## W on Ga's site with added H near the interface of amorphous HfO2 on amorphous InGa3Zn2O8, 1.5 Å into the amorphous InGa3Zn2O8 from interface 1
HSE06 results
remark: one site in one model; includes a wider rearrangement of the stack; not checked against measurements
binding energy relative to interstitial H 4.9 Å into amorphous InGa$_{3}$Zn$_{2}$O$_{8}$, bound positive, Fermi level at the amorphous InGa$_{3}$Zn$_{2}$O$_{8}$ valence band edge: 0.74 eV
binding energy relative to interstitial H 4.9 Å into amorphous InGa$_{3}$Zn$_{2}$O$_{8}$, bound positive, Fermi level at the amorphous InGa$_{3}$Zn$_{2}$O$_{8}$ conduction band edge: 0.74 eV